Calculations on NaMgAu5 (I-4m2, no. 119) with r²SCAN yield a theoretical band gap of 0.00 eV.
With an optimally tuned hybrid (PBE-based, with a spin-orbit correction), we obtain for Ga2Te3 (Cc, no. 9) a theoretical difference between the minimum direct gap and the fundamental gap with the optimally tuned hybrid functional of 0.21 eV.
Calculations on SrHf4Se8 (R-3m, no. 166) with r²SCAN yield a magnetic moment per atom of 0.00 Bohr magnetons per atom.
Calculations on the (011) face of N2S3O5 (P21/c, no. 14) with r2SCAN+rVV10 yield a surface energy γ of 0.18 J/m².